Calculated properties

| Formula | System | Functional | Remark | Result |
|---|---|---|---|---|
| clean Si(001)-2×1, strained by +1.5% in its plane | neutral As atom on Si's site, 2.44 nm² cell | rev-vdW-DF2//r²SCAN+rVV10 | r2SCAN+rVV10 missed its lab check; a carrier lies partly on the slab's underside; the reference's carrier lies at the surface, so it depends on that one's depth | segregation energy from the ninth atomic layer to the top atomic layer (negative if favourable) -1.12 eV; segregation energy from the ninth atomic layer to the second atomic layer (negative if favourable) -0.34 eV; segregation energy from the ninth atomic layer to the third atomic layer (between the dimer rows) (negative if favourable) -0.09 eV; segregation energy from the ninth atomic layer to the third atomic layer (under a dimer row) (negative if favourable) -0.28 eV; segregation energy from the ninth atomic layer to the fourth atomic layer (between the dimer rows) (negative if favourable) -0.12 eV; segregation energy from the ninth atomic layer to the fourth atomic layer (under a dimer row) (negative if favourable) -0.38 eV |
| clean strained Si(001)-(2×1), ε∥ = +3.0% | neutral Al atom on Si's site, 2.51 nm² cell | r²SCAN+rVV10 | this method missed its lab check; a bare dimer is flat rather than buckled in some state; a structure isn't fully relaxed; on this stretched face a flat dimer may be lower; the reference has a trapped carrier, so it depends on that one's depth | segregation energy from the ninth atomic layer to the top atomic layer (negative if favourable) -1.28 eV; segregation energy from the ninth atomic layer to the second atomic layer (negative if favourable) -0.75 eV; segregation energy from the ninth atomic layer to the third atomic layer (between the dimer rows) (negative if favourable) -0.64 eV; segregation energy from the ninth atomic layer to the fourth atomic layer (between the dimer rows) (negative if favourable) -0.43 eV; segregation energy from the ninth atomic layer to the sixth atomic layer (negative if favourable) -0.17 eV |
| Si(001)-(2×1)-H surface with the in-plane lattice strained −1.5% from its unstrained value | neutral S atom on Si's site, 2.29 nm² cell | r²SCAN+rVV10 | this method missed its lab check; includes a rearrangement of the surface | segregation energy from the ninth atomic layer to the top atomic layer (negative if favourable) -0.58 eV; segregation energy from the ninth atomic layer to the third atomic layer (under a dimer row) (negative if favourable) -0.47 eV |
| H-covered 3C-SiC(001)(2×1) | neutral Al atom on Si's site, 1.52 nm² cell | rev-vdW-DF2//r²SCAN+rVV10 | r2SCAN+rVV10 missed its lab check; a carrier lies partly on the slab's underside | segregation energy from the ninth atomic layer to the top atomic layer (negative if favourable) -0.09 eV; segregation energy from the ninth atomic layer to the third atomic layer (between the dimer rows) (negative if favourable) 0.11 eV; segregation energy from the ninth atomic layer to the top atomic layer, with that site's H gone to the gas as ½ H2 (negative if favourable) -0.24 eV |